First-principles data

At the rVV10 level, a sheet of SnSb2Te4 (space group R-3m) (number of layers: 1) shows an ionization potential (IP) of 5.00 eV.
According to revPBE+D3, the (11-20) facet of Zn2PI (space group P3m1) (6.1 Å slab) has an ionization potential (IP) of 5.41 eV.
According to DFT (PBE), the (010) surface of GeSc2SeTe3 (space group Imm2) (5.9 Å film) has an ionization potential (IP) of 4.74 eV.
At the r2SCAN+D3(BJ) level, the (010) surface of In2GaAlSb4 (space group Cm) (4.5 Å film) shows an ionization potential (IP) of 5.10 eV.
At the DFT (LDA) level, a sheet of CrSBr shows an ionization potential (IP) of 5.54 eV.
According to r2SCAN+D3(BJ), a sheet of In4TeSeS2 (space group Cm) (1 layer) (remark: doubtful) has an ionization potential (IP) of 5.87 eV.
According to HSE06@PBE, the (110) facet of Na4H3F (space group P4/mmm) (4.8 Å slab) has an ionization potential (IP) of 5.02 eV.
According to DFT (r2SCAN), the (11-20) facet of wurtzite gallium monoarsenide (4.1 Å slab) has an ionization potential (IP) of 5.76 eV. When GaAs (F-43m) is measured, the ionisation energy is 5.56 eV.
At the DFT (PBEsol) level, the (110) facet of NaLiCl2 (space group P4/mmm) (8.1 Å slab) shows an ionization potential (IP) of 6.74 eV.
At the HSE06@PBE level, a sheet of Ga2TeSe (space group P3m1) (thickness of 2 layers) shows an ionization potential (IP) of 5.32 eV.
According to PW91, the (110) surface of beta-HgS (space group F-43m) (6.2 Å film) has an ionization potential (IP) of 5.45 eV. Measurements on HgS (phase not stated) find an ionisation energy of 5.9 eV (photoelectric threshold).
According to DFT (PBE), a sheet of W12PS11Se12 (remark: doubtful) has an ionization potential (IP) of 5.03 eV.
At the DFT (PBE) level, a (10-10) film of MgCd2Zn3O6 (~10 Å thick ({11-20} of the parent hexagonal lattice)) shows an ionization potential (IP) of 5.77 eV.
According to DFT (LDA), the (11-20) facet of CaMg2Bi2 (space group P-3m1) (7.2 Å slab) has an ionization potential (IP) of 4.49 eV.
According to revPBE, the (110) surface of Sn2GeSi (space group C2/m) (12.2 Å film, hydrogen-capped) has an ionization potential (IP) of 4.57 eV.
According to DFT (PBEsol), the (0001) facet of A-type scandium(III) oxide (11.1 Å slab) has an ionization potential (IP) of 7.01 eV.
At the HSE06@PBE level, the (11-20) facet of CdHgS2 (space group P3m1) (4.2 Å slab) shows an ionization potential (IP) of 6.57 eV.
At the PBE0@PBE level, a (11-20) film of SrPbCl4 (about 8 Å thick ({110} on the underlying cubic axes), with Hg for the outermost Pb) shows an ionization potential (IP) of 7.58 eV.
According to vdW-DF, the (11-20) surface of Ga2PSb (space group R3m) (6.2 Å film) has an ionization potential (IP) of 4.87 eV.
At the BLYP level, the (11-20) facet of hexagonal zinc telluride (space group P63mc) (4.3 Å slab) shows an ionization potential (IP) of 5.23 eV. When ZnTe (phase not stated) is measured, the ionisation energy is 5.76 eV (photothreshold).
According to DFT (r2SCAN), the (11-20) surface of Sn5SeTe4 (space group R-3m) (4.4 Å film) has an ionization potential (IP) of 4.73 eV.
According to BLYP, the (11-20) facet of N-phase sodium metaniobate (8.2 Å slab) has an ionization potential (IP) of 6.79 eV.
According to DFT (PBEsol), the (11-20) facet of gallium sesquitelluride (space group R-3m) (4.1 Å slab) has an ionization potential (IP) of 5.41 eV.
At the DFT (PBEsol) level, the (001) facet of perovskite magnesium metagermanate (space group Pnma) (5.0 Å slab) shows an ionization potential (IP) of 6.21 eV.